First-principles data

Compound, Symmetry, Method, Remark, Highest phonon wavenumber at q = 0 (without LO–TO splitting) [cm⁻¹]
tetragonal BiAg2GaS4, I-4, HSE12s, without LO-TO splitting, 340